DFT results

Calculations on the RhAl/Zn0.67Mg0.33O/RhAl stack in short circuit ((0001)-oriented wurtzite film, Al-terminated (001) electrodes) (8 cation planes thick, ordered alloy with zigzag chains of the rarer cation, CsCl-type RhAl strained to fit the film, single domain, planes counted from the interface that the polarization points away from) with r²SCAN+rVV10 (remark: not checked against measurements; the electrode is strained by up to 5.8%; an interface reacted) yield an out-of-plane polar cation-anion offset in cation plane 7 of 0.62 Å and an out-of-plane polar cation-anion offset in cation plane 8 of 0.03 Å.

Calculations on a short-circuited WSi2(110)/wurtzite ZnO(0001)/WSi2(110) capacitor (8 cation planes thick, tetragonal WSi2 strained to fit the film, abrupt single-domain model, planes counted from the interface that the polarization points away from) with r²SCAN+rVV10 (remark: not checked against measurements; the electrode is strained by up to 5.8%) yield an out-of-plane polar cation-anion offset in cation plane 7 of 0.65 Å and an out-of-plane polar cation-anion offset in cation plane 8 of 0.72 Å.